DFT results

compound  system  theory  remark  ⁹¹Zr isotropic hyperfine coupling constant [MHz]
monoclinic ZrO2  Al_Zr-F_O, charge +1, spin 1/2, on the O site with 3 Zr at a mean 2.09 Å, about C1 symmetry, nucleus: Zr with 7 O at 2.03 to 2.32 Å, 2.13 Å from the atom with the most spin  DFT-HSE06  a lower, rearranged state exists; the isotropic part is numerically unsure by about 3 MHz; the isotropic part lacks core polarization  13.8